Computed values

According to r2SCAN+SOC, monoclinic Tl2Cu6SeS3 [Cm] (remark: doubtful: it includes the strain energy of another functional's geometry) has a mixing energy relative to TlCu3Se2 and TlCu3S2 in the C2/m structure of 2.681 meV/atom.